Calculated properties

Within r2SCAN, Rb6Al3H4F11 in P4/mmm is found to have a bulk modulus K of 27 GPa.
Within r2SCAN+rVV10, Y3Bi5O8I8 in #35 is found to have a bulk modulus K of 37 GPa.
Within r2SCAN+rVV10, TiSn2 in #70 is found to have a bulk modulus K of 96 GPa.
Within r2SCAN, MgAl2SnP4 in Pc is found to have a bulk modulus K of 76 GPa.
Within r2SCAN, Mg3Ga10As12 in #156 is found to have a bulk modulus K of 66 GPa.
Within r2SCAN, Sc7B2N5H2 in P3m1 is found to have a bulk modulus K of 185 GPa.
Within r2SCAN, Hf2Ni12P7 in #174 is found to have a bulk modulus K of 210 GPa.
MgTe in #164 was studied in r2SCAN+rVV10, where its bulk modulus K equals 22 GPa.
Within r2SCAN+rVV10, Na5PS4Br2 in #38 is found to have a bulk modulus K of 24 GPa.
Within r2SCAN, AuHf3N2 in #194 is found to have a bulk modulus K of 215 GPa.
KAuF6 in R-3 was studied in r2SCAN+rVV10, where its bulk modulus K equals 27 GPa.
Within r2SCAN+rVV10, AlSbO4 in P21212 is found to have a bulk modulus K of 227 GPa.
Ti2Ga5Ge in #134 was studied in r2SCAN, where its bulk modulus K equals 113 GPa.
Na2GeSe3 in #36 was studied in r2SCAN+rVV10, where its bulk modulus K equals 26 GPa.
Sn2GeO6 in Pbcn was studied in r2SCAN, where its bulk modulus K equals 219 GPa.
Within r2SCAN, MgNi4As2 in #136 is found to have a bulk modulus K of 150 GPa.
Within r2SCAN, Sc6Ta2C7 in C2/m is found to have a bulk modulus K of 176 GPa.
Ba2PaSb3 in #12 was studied in r2SCAN+rVV10, where its bulk modulus K equals 44 GPa.
Within r2SCAN, Mg7Al22O40 in #5 is found to have a bulk modulus K of 192 GPa.
Hf3Zr2N4 in #12 was studied in r2SCAN, where its bulk modulus K equals 228 GPa.
Within r2SCAN, Sc2HfCO2 in #194 is found to have a bulk modulus K of 193 GPa.
Within r2SCAN, Sm2Pt3Ge5 in #72 is found to have a bulk modulus K of 125 GPa.
Ruddlesden-Popper Sr3Fe2O6 was studied in r2SCAN, where its bulk modulus K equals 120 GPa.
Within r2SCAN+rVV10, MgGa3As3Te in #160 is found to have a bulk modulus K of 61 GPa.